Simulation summary

According to r²SCAN+rVV10, La2CuSe in Cmcm has a ⟨q_Bader⟩(La) of 1.36 e, a ⟨q_Bader⟩(Cu) of -1.20 e and a ⟨q_Bader⟩(Se) of -1.51 e.
According to r²SCAN, ScCoPdGa in F-43m has a ⟨q_Bader⟩(Sc) of 1.55 e, a ⟨q_Bader⟩(Co) of -0.40 e, a ⟨q_Bader⟩(Pd) of -1.14 e and a ⟨q_Bader⟩(Ga) of -0.01 e.